Relaxed structures from a DFT study of an adlayer of hfac on Al/Cu-terminated η2-CuAl(001) (axes b < c < a)

They can include metastable forms and reference structures, such as a clean host or a free molecule. Learned potentials proposed many of the starting structures, and made any amorphous part.

A slab (Al72C5Cu66F6HO2), relaxed in rev-vdW-DF2 with the first 96 atoms held:
152
Lattice="12.7364 0 0 -3.9308 11.6078 0 0 0 32.5" pbc="T T F"
Al 2.988 1.012 6
Al 9.356 1.012 6
Cu 0.957 2.48 6.026
Cu 7.325 2.48 6.026
Al 1.677 4.881 6
Al 8.045 4.881 6
Cu -0.354 6.35 6.026
Cu 6.015 6.35 6.026
Al 0.367 8.75 6
Al 6.735 8.75 6
Cu -1.664 10.219 6.026
Cu 4.704 10.219 6.026
Al 0.236 0.08 6.053
Al 6.604 0.08 6.053
Al -1.074 3.949 6.053
Al 5.294 3.949 6.053
Al -2.385 7.819 6.053
Al 3.984 7.819 6.053
Cu 3.058 3.192 7.314
Cu 9.426 3.192 7.314
Cu 1.748 7.061 7.314
Cu 8.116 7.061 7.314
Cu 0.438 10.931 7.314
Cu 6.806 10.931 7.314
Cu 5.284 1.789 7.399
Cu 11.652 1.789 7.399
Cu 3.973 5.659 7.399
Cu 10.341 5.659 7.399
Cu 2.663 9.528 7.399
Cu 9.031 9.528 7.399
Al 0.909 2.464 8.638
Al 7.277 2.464 8.638
Al -0.401 6.334 8.638
Al 5.967 6.334 8.638
Al -1.711 10.203 8.638
Al 4.657 10.203 8.638
Al 3.487 1.181 8.86
Al 9.855 1.181 8.86
Al 2.177 5.05 8.86
Al 8.545 5.05 8.86
Al 0.866 8.919 8.86
Al 7.235 8.919 8.86
Al 4.754 3.767 9.083
Al 11.123 3.767 9.083
Al 3.444 7.636 9.083
Al 9.812 7.636 9.083
Al 2.134 11.505 9.083
Al 8.502 11.505 9.083
Cu 1.69 0.572 10.321
Cu 8.059 0.572 10.321
Cu 0.38 4.442 10.321
Cu 6.748 4.442 10.321
Cu -0.93 8.311 10.321
Cu 5.438 8.311 10.321
Cu 2.605 3.039 10.406
Cu 8.974 3.039 10.406
Cu 1.295 6.908 10.406
Cu 7.663 6.908 10.406
Cu -0.015 10.777 10.406
Cu 6.353 10.777 10.406
Al 3.986 1.35 11.72
Al 10.354 1.35 11.72
Al 0.37 2.282 11.668
Al 6.738 2.282 11.668
Cu 4.707 3.75 11.694
Cu 11.075 3.75 11.694
Al 2.676 5.219 11.72
Al 9.044 5.219 11.72
Al -0.941 6.151 11.668
Al 5.427 6.151 11.668
Cu 3.397 7.62 11.694
Cu 9.765 7.62 11.694
Al 1.366 9.088 11.72
Al 7.734 9.088 11.72
Al -2.251 10.02 11.668
Al 4.117 10.02 11.668
Cu 2.086 11.489 11.694
Cu 8.455 11.489 11.694
Cu 1.75 0.593 12.982
Cu 8.119 0.593 12.982
Cu 0.44 4.462 12.982
Cu 6.808 4.462 12.982
Cu -0.87 8.331 12.982
Cu 5.498 8.331 12.982
Cu 2.666 3.059 13.067
Cu 9.034 3.059 13.067
Cu 1.355 6.928 13.067
Cu 7.723 6.928 13.067
Cu 0.045 10.798 13.067
Cu 6.413 10.798 13.067
Al 4.659 3.734 14.305
Al 11.028 3.734 14.305
Al 3.349 7.604 14.305
Al 9.717 7.604 14.305
Al 2.039 11.473 14.305
Al 8.407 11.473 14.305
Al 0.852 2.442 14.528
Al -0.455 6.317 14.545
Al 5.9 6.315 14.549
Al -1.766 10.186 14.544
Al 7.247 2.455 14.602
Al 4.632 10.188 14.588
Al 9.839 1.174 14.697
Al 2.133 5.029 14.743
Al 0.819 8.908 14.736
Al 3.449 1.167 14.757
Al 8.485 5.054 14.756
Al 7.188 8.878 14.763
Cu 7.614 0.42 16.099
Cu 11.836 1.845 16.061
Cu 5.441 1.85 16.108
Cu 6.301 4.255 16.147
Cu 4.134 5.681 16.069
Cu 10.493 5.711 16.067
Cu 2.804 9.612 16.059
Cu 9.183 9.581 16.069
Cu 1.239 0.414 16.159
Cu -0.091 4.283 16.159
Cu -1.403 8.161 16.162
Cu 4.962 8.184 16.176
Cu 9.72 1.12 17.14
Al 10.317 3.486 17.131
Al 9.024 7.368 17.139
Al 1.436 2.639 17.246
Cu 2.024 5.02 17.226
Al 2.716 7.394 17.153
Cu 0.721 8.89 17.222
Al 7.715 11.233 17.152
Cu 3.378 1.135 17.259
Cu 8.371 4.971 17.259
Al 0.036 6.494 17.296
Al 6.351 6.455 17.328
Cu 7.051 8.869 17.271
Al -1.219 10.38 17.281
Al 1.521 11.303 17.449
Al 4.151 3.579 17.528
Al 4.984 10.362 17.541
Al 7.624 2.526 17.576
F 4.542 3.884 19.144
O 7.453 1.987 19.245
O 4.292 10.502 19.206
F 3.186 8.086 19.588
C 3.064 10.502 19.648
C 2.202 11.579 19.823
C 6.467 1.395 19.938
F 1.308 8.966 20.32
C 2.641 9.162 20.261
H 1.268 11.312 20.325
C 5.813 2.117 20.883
F 6.138 3.346 21.22
F 3.123 9.079 21.521
F 4.827 1.645 21.644

A slab (Al72C5Cu66F6HO2), relaxed in rev-vdW-DF2 with the first 96 atoms held:
152
Lattice="12.7364 0 0 -3.9308 11.6078 0 0 0 32.5" pbc="T T F"
Al 2.988 1.012 6
Al 9.356 1.012 6
Cu 0.957 2.48 6.026
Cu 7.325 2.48 6.026
Al 1.677 4.881 6
Al 8.045 4.881 6
Cu -0.354 6.35 6.026
Cu 6.015 6.35 6.026
Al 0.367 8.75 6
Al 6.735 8.75 6
Cu -1.664 10.219 6.026
Cu 4.704 10.219 6.026
Al 0.236 0.08 6.053
Al 6.604 0.08 6.053
Al -1.074 3.949 6.053
Al 5.294 3.949 6.053
Al -2.385 7.819 6.053
Al 3.984 7.819 6.053
Cu 3.058 3.192 7.314
Cu 9.426 3.192 7.314
Cu 1.748 7.061 7.314
Cu 8.116 7.061 7.314
Cu 0.438 10.931 7.314
Cu 6.806 10.931 7.314
Cu 5.284 1.789 7.399
Cu 11.652 1.789 7.399
Cu 3.973 5.659 7.399
Cu 10.341 5.659 7.399
Cu 2.663 9.528 7.399
Cu 9.031 9.528 7.399
Al 0.909 2.464 8.638
Al 7.277 2.464 8.638
Al -0.401 6.334 8.638
Al 5.967 6.334 8.638
Al -1.711 10.203 8.638
Al 4.657 10.203 8.638
Al 3.487 1.181 8.86
Al 9.855 1.181 8.86
Al 2.177 5.05 8.86
Al 8.545 5.05 8.86
Al 0.866 8.919 8.86
Al 7.235 8.919 8.86
Al 4.754 3.767 9.083
Al 11.123 3.767 9.083
Al 3.444 7.636 9.083
Al 9.812 7.636 9.083
Al 2.134 11.505 9.083
Al 8.502 11.505 9.083
Cu 1.69 0.572 10.321
Cu 8.059 0.572 10.321
Cu 0.38 4.442 10.321
Cu 6.748 4.442 10.321
Cu -0.93 8.311 10.321
Cu 5.438 8.311 10.321
Cu 2.605 3.039 10.406
Cu 8.974 3.039 10.406
Cu 1.295 6.908 10.406
Cu 7.663 6.908 10.406
Cu -0.015 10.777 10.406
Cu 6.353 10.777 10.406
Al 3.986 1.35 11.72
Al 10.354 1.35 11.72
Al 0.37 2.282 11.668
Al 6.738 2.282 11.668
Cu 4.707 3.75 11.694
Cu 11.075 3.75 11.694
Al 2.676 5.219 11.72
Al 9.044 5.219 11.72
Al -0.941 6.151 11.668
Al 5.427 6.151 11.668
Cu 3.397 7.62 11.694
Cu 9.765 7.62 11.694
Al 1.366 9.088 11.72
Al 7.734 9.088 11.72
Al -2.251 10.02 11.668
Al 4.117 10.02 11.668
Cu 2.086 11.489 11.694
Cu 8.455 11.489 11.694
Cu 1.75 0.593 12.982
Cu 8.119 0.593 12.982
Cu 0.44 4.462 12.982
Cu 6.808 4.462 12.982
Cu -0.87 8.331 12.982
Cu 5.498 8.331 12.982
Cu 2.666 3.059 13.067
Cu 9.034 3.059 13.067
Cu 1.355 6.928 13.067
Cu 7.723 6.928 13.067
Cu 0.045 10.798 13.067
Cu 6.413 10.798 13.067
Al 4.659 3.734 14.305
Al 11.028 3.734 14.305
Al 3.349 7.604 14.305
Al 9.717 7.604 14.305
Al 2.039 11.473 14.305
Al 8.407 11.473 14.305
Al 0.839 2.439 14.531
Al -0.452 6.309 14.545
Al 5.901 6.311 14.544
Al -1.772 10.187 14.539
Al 7.258 2.445 14.608
Al 4.65 10.215 14.616
Al 3.44 1.161 14.749
Al 9.823 1.173 14.733
Al 2.135 5.03 14.746
Al 8.493 5.061 14.741
Al 7.201 8.879 14.743
Al 0.803 8.902 14.759
Cu 2.803 9.583 16.02
Cu 11.814 1.838 16.078
Cu 5.42 1.877 16.065
Cu 6.304 4.272 16.127
Cu 4.14 5.675 16.087
Cu 10.502 5.71 16.066
Cu 4.981 8.174 16.124
Cu 9.188 9.584 16.069
Cu 1.224 0.415 16.17
Cu 7.596 0.417 16.177
Cu -0.093 4.276 16.176
Cu -1.385 8.16 16.157
Al 10.304 3.479 17.14
Al 9.044 7.376 17.141
Cu 3.368 1.131 17.243
Cu 9.676 1.102 17.216
Al 1.436 2.64 17.249
Cu 2.031 5.024 17.229
Cu 8.379 4.998 17.229
Al 2.737 7.398 17.174
Cu 7.062 8.856 17.236
Al 7.684 11.225 17.151
Al 1.462 11.292 17.243
Al 0.038 6.489 17.306
Al 6.35 6.458 17.326
Cu 0.735 8.885 17.28
Al -1.25 10.364 17.294
Al 4.163 3.582 17.535
Al 7.596 2.577 17.583
Al 4.942 10.295 17.605
F 4.29 9.877 19.108
O 6.989 2.591 19.218
O 4.359 3.747 19.286
C 6.463 1.682 20.061
F 1.816 2.774 20.168
C 4.219 2.786 20.209
F 8.59 0.704 20.377
C 5.104 1.812 20.542
C 7.282 0.736 20.599
C 2.925 2.916 20.987
H 4.809 1.123 21.332
F 2.807 4.144 21.545
F 2.982 11.438 21.494
F 2.785 2 21.967

A slab (Al72C5Cu66F6HO2), relaxed in rev-vdW-DF2 with the first 96 atoms held:
152
Lattice="12.7364 0 0 -3.9308 11.6078 0 0 0 32.5" pbc="T T F"
Al 2.988 1.012 6
Al 9.356 1.012 6
Cu 0.957 2.48 6.026
Cu 7.325 2.48 6.026
Al 1.677 4.881 6
Al 8.045 4.881 6
Cu -0.354 6.35 6.026
Cu 6.015 6.35 6.026
Al 0.367 8.75 6
Al 6.735 8.75 6
Cu -1.664 10.219 6.026
Cu 4.704 10.219 6.026
Al 0.236 0.08 6.053
Al 6.604 0.08 6.053
Al -1.074 3.949 6.053
Al 5.294 3.949 6.053
Al -2.385 7.819 6.053
Al 3.984 7.819 6.053
Cu 3.058 3.192 7.314
Cu 9.426 3.192 7.314
Cu 1.748 7.061 7.314
Cu 8.116 7.061 7.314
Cu 0.438 10.931 7.314
Cu 6.806 10.931 7.314
Cu 5.284 1.789 7.399
Cu 11.652 1.789 7.399
Cu 3.973 5.659 7.399
Cu 10.341 5.659 7.399
Cu 2.663 9.528 7.399
Cu 9.031 9.528 7.399
Al 0.909 2.464 8.638
Al 7.277 2.464 8.638
Al -0.401 6.334 8.638
Al 5.967 6.334 8.638
Al -1.711 10.203 8.638
Al 4.657 10.203 8.638
Al 3.487 1.181 8.86
Al 9.855 1.181 8.86
Al 2.177 5.05 8.86
Al 8.545 5.05 8.86
Al 0.866 8.919 8.86
Al 7.235 8.919 8.86
Al 4.754 3.767 9.083
Al 11.123 3.767 9.083
Al 3.444 7.636 9.083
Al 9.812 7.636 9.083
Al 2.134 11.505 9.083
Al 8.502 11.505 9.083
Cu 1.69 0.572 10.321
Cu 8.059 0.572 10.321
Cu 0.38 4.442 10.321
Cu 6.748 4.442 10.321
Cu -0.93 8.311 10.321
Cu 5.438 8.311 10.321
Cu 2.605 3.039 10.406
Cu 8.974 3.039 10.406
Cu 1.295 6.908 10.406
Cu 7.663 6.908 10.406
Cu -0.015 10.777 10.406
Cu 6.353 10.777 10.406
Al 3.986 1.35 11.72
Al 10.354 1.35 11.72
Al 0.37 2.282 11.668
Al 6.738 2.282 11.668
Cu 4.707 3.75 11.694
Cu 11.075 3.75 11.694
Al 2.676 5.219 11.72
Al 9.044 5.219 11.72
Al -0.941 6.151 11.668
Al 5.427 6.151 11.668
Cu 3.397 7.62 11.694
Cu 9.765 7.62 11.694
Al 1.366 9.088 11.72
Al 7.734 9.088 11.72
Al -2.251 10.02 11.668
Al 4.117 10.02 11.668
Cu 2.086 11.489 11.694
Cu 8.455 11.489 11.694
Cu 1.75 0.593 12.982
Cu 8.119 0.593 12.982
Cu 0.44 4.462 12.982
Cu 6.808 4.462 12.982
Cu -0.87 8.331 12.982
Cu 5.498 8.331 12.982
Cu 2.666 3.059 13.067
Cu 9.034 3.059 13.067
Cu 1.355 6.928 13.067
Cu 7.723 6.928 13.067
Cu 0.045 10.798 13.067
Cu 6.413 10.798 13.067
Al 4.659 3.734 14.305
Al 11.028 3.734 14.305
Al 3.349 7.604 14.305
Al 9.717 7.604 14.305
Al 2.039 11.473 14.305
Al 8.407 11.473 14.305
Al 0.848 2.442 14.526
Al 5.9 6.308 14.548
Al -1.766 10.184 14.546
Al 4.598 10.162 14.532
Al 7.254 2.475 14.587
Al -0.452 6.316 14.551
Al 3.445 1.162 14.72
Al 9.842 1.159 14.712
Al 2.136 5.03 14.757
Al 8.487 5.063 14.764
Al 0.82 8.908 14.778
Al 7.175 8.897 14.774
Cu 7.646 0.443 16.02
Cu 5.426 1.846 16.003
Cu 11.83 1.851 16.068
Cu 6.305 4.257 16.146
Cu 4.151 5.671 16.107
Cu 10.5 5.708 16.078
Cu 2.814 9.641 16.104
Cu 9.186 9.571 16.074
Cu 1.23 0.408 16.157
Cu -0.08 4.29 16.174
Cu -1.381 8.166 16.175
Cu 4.973 8.16 16.167
Cu 3.374 1.138 17.189
Cu 9.714 1.123 17.181
Al 1.445 2.64 17.236
Al 10.323 3.484 17.154
Al 2.724 7.403 17.157
Al 9.036 7.359 17.15
Al 7.745 11.246 17.163
Cu 8.375 4.947 17.277
Cu 2.054 5.012 17.253
Al 6.375 6.442 17.326
Al 0.059 6.505 17.307
Cu 0.758 8.926 17.297
Cu 7.06 8.867 17.291
Al -1.177 10.393 17.27
Al 5.027 10.373 17.334
Al 4.204 3.543 17.522
Al 1.609 11.424 17.543
Al 7.563 2.513 17.566
O 7.069 1.806 19.087
O 4.621 3.434 19.247
C 6.199 0.735 19.344
F 4.148 10.822 19.607
C 4.944 1.15 20.035
C 4.318 2.355 19.988
F 2.019 3 20.228
C 2.996 11.339 20.229
F 2.227 10.259 20.515
H 4.493 0.407 20.694
C 3.147 2.614 20.921
F 7.373 0.233 21.395
F 2.788 1.54 21.659
F 3.421 3.628 21.774

A slab (Al72C5Cu66F6HO2), relaxed in rev-vdW-DF2 with the first 96 atoms held:
152
Lattice="12.7364 0 0 -3.9308 11.6078 0 0 0 32.5" pbc="T T F"
Al 2.988 1.012 6
Al 9.356 1.012 6
Cu 0.957 2.48 6.026
Cu 7.325 2.48 6.026
Al 1.677 4.881 6
Al 8.045 4.881 6
Cu -0.354 6.35 6.026
Cu 6.015 6.35 6.026
Al 0.367 8.75 6
Al 6.735 8.75 6
Cu -1.664 10.219 6.026
Cu 4.704 10.219 6.026
Al 0.236 0.08 6.053
Al 6.604 0.08 6.053
Al -1.074 3.949 6.053
Al 5.294 3.949 6.053
Al -2.385 7.819 6.053
Al 3.984 7.819 6.053
Cu 3.058 3.192 7.314
Cu 9.426 3.192 7.314
Cu 1.748 7.061 7.314
Cu 8.116 7.061 7.314
Cu 0.438 10.931 7.314
Cu 6.806 10.931 7.314
Cu 5.284 1.789 7.399
Cu 11.652 1.789 7.399
Cu 3.973 5.659 7.399
Cu 10.341 5.659 7.399
Cu 2.663 9.528 7.399
Cu 9.031 9.528 7.399
Al 0.909 2.464 8.638
Al 7.277 2.464 8.638
Al -0.401 6.334 8.638
Al 5.967 6.334 8.638
Al -1.711 10.203 8.638
Al 4.657 10.203 8.638
Al 3.487 1.181 8.86
Al 9.855 1.181 8.86
Al 2.177 5.05 8.86
Al 8.545 5.05 8.86
Al 0.866 8.919 8.86
Al 7.235 8.919 8.86
Al 4.754 3.767 9.083
Al 11.123 3.767 9.083
Al 3.444 7.636 9.083
Al 9.812 7.636 9.083
Al 2.134 11.505 9.083
Al 8.502 11.505 9.083
Cu 1.69 0.572 10.321
Cu 8.059 0.572 10.321
Cu 0.38 4.442 10.321
Cu 6.748 4.442 10.321
Cu -0.93 8.311 10.321
Cu 5.438 8.311 10.321
Cu 2.605 3.039 10.406
Cu 8.974 3.039 10.406
Cu 1.295 6.908 10.406
Cu 7.663 6.908 10.406
Cu -0.015 10.777 10.406
Cu 6.353 10.777 10.406
Al 3.986 1.35 11.72
Al 10.354 1.35 11.72
Al 0.37 2.282 11.668
Al 6.738 2.282 11.668
Cu 4.707 3.75 11.694
Cu 11.075 3.75 11.694
Al 2.676 5.219 11.72
Al 9.044 5.219 11.72
Al -0.941 6.151 11.668
Al 5.427 6.151 11.668
Cu 3.397 7.62 11.694
Cu 9.765 7.62 11.694
Al 1.366 9.088 11.72
Al 7.734 9.088 11.72
Al -2.251 10.02 11.668
Al 4.117 10.02 11.668
Cu 2.086 11.489 11.694
Cu 8.455 11.489 11.694
Cu 1.75 0.593 12.982
Cu 8.119 0.593 12.982
Cu 0.44 4.462 12.982
Cu 6.808 4.462 12.982
Cu -0.87 8.331 12.982
Cu 5.498 8.331 12.982
Cu 2.666 3.059 13.067
Cu 9.034 3.059 13.067
Cu 1.355 6.928 13.067
Cu 7.723 6.928 13.067
Cu 0.045 10.798 13.067
Cu 6.413 10.798 13.067
Al 4.659 3.734 14.305
Al 11.028 3.734 14.305
Al 3.349 7.604 14.305
Al 9.717 7.604 14.305
Al 2.039 11.473 14.305
Al 8.407 11.473 14.305
Al 0.848 2.44 14.543
Al -0.454 6.313 14.547
Al -1.773 10.185 14.544
Al 7.257 2.439 14.591
Al 5.957 6.345 14.604
Al 4.595 10.181 14.556
Al 2.126 5.022 14.722
Al 8.53 5.04 14.7
Al 9.812 1.138 14.754
Al 3.437 1.164 14.768
Al 0.81 8.902 14.772
Al 7.17 8.931 14.771
Cu 6.322 4.291 16.044
Cu 4.112 5.687 15.984
Cu 11.805 1.835 16.078
Cu 5.426 1.891 16.08
Cu 10.506 5.72 16.066
Cu 2.821 9.569 16.09
Cu 9.185 9.573 16.08
Cu 1.234 0.422 16.172
Cu 7.575 0.436 16.187
Cu -0.108 4.269 16.173
Cu 4.977 8.117 16.178
Cu -1.397 8.161 16.176
Al 10.287 3.487 17.129
Al 8.987 7.346 17.148
Al 7.721 11.224 17.147
Cu 9.673 1.117 17.246
Cu 2.022 5.005 17.19
Cu 8.37 4.998 17.162
Al 2.76 7.359 17.226
Al 1.401 11.284 17.175
Cu 3.364 1.187 17.284
Al 1.414 2.644 17.276
Al 0.039 6.481 17.308
Cu 7.05 8.812 17.285
Cu 0.733 8.867 17.29
Al 5.056 10.326 17.331
Al -1.254 10.374 17.301
Al 4.191 3.632 17.523
Al 7.554 2.59 17.562
Al 6.217 6.329 17.593
O 4.649 4.314 19.071
O 7.095 2.714 19.269
C 5.5 5.385 19.362
F 3.609 6.898 19.564
C 7.392 3.792 20.018
C 6.747 4.983 20.076
F 9.713 3.223 20.2
C 4.738 6.385 20.224
F 5.493 7.467 20.54
H 7.181 5.73 20.742
C 8.585 3.547 20.925
F 4.254 5.875 21.372
F 8.918 4.612 21.688
F 8.364 2.499 21.753

A slab (Al72C10Cu66F12H2O4), relaxed in rev-vdW-DF2 with the first 96 atoms held:
166
Lattice="12.7364 0 0 -3.9308 11.6078 0 0 0 32.5" pbc="T T F"
Al 2.988 1.012 6
Al 9.356 1.012 6
Cu 0.957 2.48 6.026
Cu 7.325 2.48 6.026
Al 1.677 4.881 6
Al 8.045 4.881 6
Cu -0.354 6.35 6.026
Cu 6.015 6.35 6.026
Al 0.367 8.75 6
Al 6.735 8.75 6
Cu -1.664 10.219 6.026
Cu 4.704 10.219 6.026
Al 0.236 0.08 6.053
Al 6.604 0.08 6.053
Al -1.074 3.949 6.053
Al 5.294 3.949 6.053
Al -2.385 7.819 6.053
Al 3.984 7.819 6.053
Cu 3.058 3.192 7.314
Cu 9.426 3.192 7.314
Cu 1.748 7.061 7.314
Cu 8.116 7.061 7.314
Cu 0.438 10.931 7.314
Cu 6.806 10.931 7.314
Cu 5.284 1.789 7.399
Cu 11.652 1.789 7.399
Cu 3.973 5.659 7.399
Cu 10.341 5.659 7.399
Cu 2.663 9.528 7.399
Cu 9.031 9.528 7.399
Al 0.909 2.464 8.638
Al 7.277 2.464 8.638
Al -0.401 6.334 8.638
Al 5.967 6.334 8.638
Al -1.711 10.203 8.638
Al 4.657 10.203 8.638
Al 3.487 1.181 8.86
Al 9.855 1.181 8.86
Al 2.177 5.05 8.86
Al 8.545 5.05 8.86
Al 0.866 8.919 8.86
Al 7.235 8.919 8.86
Al 4.754 3.767 9.083
Al 11.123 3.767 9.083
Al 3.444 7.636 9.083
Al 9.812 7.636 9.083
Al 2.134 11.505 9.083
Al 8.502 11.505 9.083
Cu 1.69 0.572 10.321
Cu 8.059 0.572 10.321
Cu 0.38 4.442 10.321
Cu 6.748 4.442 10.321
Cu -0.93 8.311 10.321
Cu 5.438 8.311 10.321
Cu 2.605 3.039 10.406
Cu 8.974 3.039 10.406
Cu 1.295 6.908 10.406
Cu 7.663 6.908 10.406
Cu -0.015 10.777 10.406
Cu 6.353 10.777 10.406
Al 3.986 1.35 11.72
Al 10.354 1.35 11.72
Al 0.37 2.282 11.668
Al 6.738 2.282 11.668
Cu 4.707 3.75 11.694
Cu 11.075 3.75 11.694
Al 2.676 5.219 11.72
Al 9.044 5.219 11.72
Al -0.941 6.151 11.668
Al 5.427 6.151 11.668
Cu 3.397 7.62 11.694
Cu 9.765 7.62 11.694
Al 1.366 9.088 11.72
Al 7.734 9.088 11.72
Al -2.251 10.02 11.668
Al 4.117 10.02 11.668
Cu 2.086 11.489 11.694
Cu 8.455 11.489 11.694
Cu 1.75 0.593 12.982
Cu 8.119 0.593 12.982
Cu 0.44 4.462 12.982
Cu 6.808 4.462 12.982
Cu -0.87 8.331 12.982
Cu 5.498 8.331 12.982
Cu 2.666 3.059 13.067
Cu 9.034 3.059 13.067
Cu 1.355 6.928 13.067
Cu 7.723 6.928 13.067
Cu 0.045 10.798 13.067
Cu 6.413 10.798 13.067
Al 4.659 3.734 14.305
Al 11.028 3.734 14.305
Al 3.349 7.604 14.305
Al 9.717 7.604 14.305
Al 2.039 11.473 14.305
Al 8.407 11.473 14.305
Al -1.783 10.181 14.539
Al 4.586 10.181 14.539
Al 0.898 2.451 14.609
Al 7.266 2.451 14.609
Al -0.415 6.34 14.583
Al 5.953 6.341 14.584
Al 3.465 1.143 14.742
Al 9.833 1.143 14.742
Al 2.174 5.043 14.662
Al 8.543 5.043 14.662
Al 0.818 8.939 14.736
Al 7.186 8.939 14.736
Cu 4.162 5.695 16.031
Cu 10.53 5.695 16.031
Cu 1.239 0.45 16.142
Cu 7.607 0.451 16.142
Cu 5.446 1.836 16.094
Cu 11.815 1.836 16.093
Cu -0.057 4.285 16.078
Cu 6.312 4.285 16.078
Cu 2.811 9.604 16.07
Cu 9.18 9.604 16.071
Cu -1.386 8.137 16.16
Cu 4.982 8.137 16.161
Cu 2.071 4.973 17.083
Cu 8.439 4.973 17.083
Cu 3.33 1.193 17.226
Cu 9.7 1.193 17.226
Al 2.704 7.37 17.184
Al 9.072 7.37 17.186
Cu 0.721 8.832 17.208
Cu 7.089 8.832 17.209
Al -1.221 10.386 17.265
Al 5.147 10.386 17.265
Al 4.11 3.555 17.424
Al 10.479 3.555 17.424
Al 0.001 6.408 17.5
Al 6.369 6.408 17.5
Al 1.512 11.286 17.504
Al 7.881 11.286 17.505
Al 1.262 2.634 17.581
Al 7.631 2.635 17.581
F 1.997 11.31 19.12
F 8.367 11.312 19.121
O 0.748 2.962 19.233
O 7.117 2.964 19.233
O -0.467 5.875 19.158
O 5.902 5.874 19.158
F 3.548 7.164 19.417
F 9.915 7.165 19.413
C -1.469 5.155 19.593
C 4.899 5.155 19.593
C 4.85 3.783 19.806
C 11.217 3.783 19.804
C -0.401 2.845 19.92
C 5.968 2.845 19.919
F 2.569 5.36 20.222
F 8.937 5.362 20.222
C 3.75 5.991 20.158
C 10.118 5.993 20.157
H 3.935 3.443 20.3
H 10.302 3.443 20.298
C -0.495 1.871 20.863
C 5.875 1.869 20.861
F 0.504 1.087 21.202
F 6.875 1.086 21.198
F 4.067 6.422 21.394
F 10.436 6.426 21.392
F 4.801 1.646 21.61
F 11.167 1.651 21.613
